* Mg1 O1, Mg-site B complexed with H in an interstitial position, charge +2, atom: Mg with 6 O at 1.99 to 2.18 Å and 1 B at 2.42 Å, 2.4 Å from the defect: PBEsol ΔSCF on r2SCAN geometries (remark: such values missed their lab check, which had only other elements; the frozen core may make Mg's shifts 10 to 20% too large) Mg 2p core-level shift (CLS) referenced to the ideal bulk crystal 1.03 eV